Calculated properties

Within r2SCAN meta-GGA, Ba3In3Ga2 [P63/mmc] is found to have a length of lattice vector a of 6.263 angstrom and a cell length c of 14.90 angstrom.